[GW (G0W0 from PBEsol)] zinc-blende AlAs (F-43m), on the lattice of GaAs: calculated E_g^dir = 2.870 eV; vs measured: unstrained AlAs (F-43m): smallest direct gap 3.1 eV
[GGA-PBEsol] TaGeC2 (R3m, no. 160): formation energy from the elements = 0.36 eV atom⁻¹
[GW (G0W0 from PBE)] ScYGaN3 (P3m1): calculated E_g^dir = 2.591 eV
[r2SCAN meta-GGA] KLi2Sb (Fm-3m, no. 225): hole effective mass m_h* harmonically averaged over directions = 0.273 m_0